{"compound": "Hf3Ta5V16", "space_group": "P-43m", "method": "r2SCAN", "remark": "the magnetic order is undecided", "largest atom-resolved magnetic moment [Bohr magnetons]": 0.25, "μ_0M_s [T]": 0.17, "magnitude of the spin polarization at the Fermi level [%]": 39, "ferromagnetic stabilization energy relative to the lowest competing magnetic order [meV per magnetic atom]": 3}
{"compound": "Eu(OH)2·H2O", "space_group": "Pmc21", "method": "r2SCAN", "remark": "the magnetic order is undecided", "largest atom-resolved magnetic moment [Bohr magnetons]": 6.78, "μ_0M_s [T]": 1.10, "magnitude of the spin polarization at the Fermi level [%]": 90, "ferromagnetic stabilization energy relative to the lowest competing magnetic order [meV per magnetic atom]": 1}